| Crystal | Case | Theory | Remark | Energy difference ΔE from the AbbA BccB stacking order [meV per unit cell] | vdW gap d_vdW (atomic plane to atomic plane) [Å] | Electrostatic potential of the top vacuum region relative to the bottom one [mV] |
|---|---|---|---|---|---|---|
| parallel bilayer of GaS with its upper layer shifted 5/12 of the cell's long diagonal from AbbA AbbA stacking | at -2% biaxial strain, sites lettered from the bottom, anions in capitals, AbbA BccB is at 1/3 | r2SCAN+rVV10 | not checked against measurements | 6.60 | 3.269 | -7.7 |